DFT results

According to DFT-r2SCAN, Si<sub>3</sub>Ge (space group P-4m2) in which Ti replaces 6.25% of the Ge atoms (7.5×10²⁰ cm⁻³) (ordered alloy, neutral dopants in a periodic supercell, undoped r2SCAN lattice parameters, without SOC) (remark: not checked against measurements) has a height of the conduction valley at 0.33 of the Γ-to-Z distance above the conduction band minimum in the pristine host of 0.189 eV.